Calculated properties

r2SCAN meta-GGA predicts that GaZr4Sb [P4/mcc] has a calculated band gap of 0.00 eV.
HSE06 hybrid DFT predicts that NiTi2S4 [Cm] has a calculated band gap of 0.25 eV.
r2SCAN+rVV10 predicts that C6H4N6O8Pb3 [C2/c] has a calculated band gap of 3.82 eV.
HSE06 hybrid DFT gives Ca3Al2Sb4 [C2/c] a calculated band gap of 0.91 eV.
r2SCAN+U predicts that MgCu2F6 [Pnnm] has a calculated band gap of 3.05 eV.
HSE06 hybrid DFT gives NaSn2VCl8 [P2/m] a calculated band gap of 2.07 eV.
HSE06 hybrid DFT predicts that Rb2AuSb [Cmcm] has a calculated band gap of 1.67 eV.
r2SCAN meta-GGA gives Pd4Mg2La3 [C2/m] a calculated band gap of 0.00 eV.
HSE06 hybrid DFT predicts that RhAgSe2 [R-3m] has a calculated band gap of 0.88 eV.
HSE06 hybrid DFT gives ferric arsenate [P3121] a calculated band gap of 4.45 eV.
HSE06 hybrid DFT gives Li2NiSnO4 [I-4m2] a calculated band gap of 3.54 eV.
HSE06 hybrid DFT predicts that Y2Se5 [Cmcm] has a calculated band gap of 0.00 eV.
HSE06 hybrid DFT predicts that UNaSiO5 [C2/c] has a calculated band gap of 3.97 eV.
r2SCAN meta-GGA predicts that SnAu5Mg4 [P4/mmm] has a calculated band gap of 0.00 eV.
Experimentally, Bi2MnCa (P4/nmm) has a band gap of 0 eV (a metal, no gap). HSE06 hybrid DFT predicts that Bi2MnCa [P4/nmm] has a calculated band gap of 0.00 eV.
HSE06 hybrid DFT predicts that Sn2SrF6 [C2/c] has a calculated band gap of 4.49 eV.